compound & symmetry & system & functional & result \\
\hline
CaGe₂LaNi₄ & P6̄m2 & (112̄0) face, film thickness 10.2 Å & HSE06 hybrid DFT & calculated electronic band gap 0.00 eV \\
V3Rh7 & C2/m & (110) surface, 14.5 Å film & DFT (PBEsol) & mean density of states in a window of roughly ±0.2 eV centred on EF 0.977 states/eV per atom \\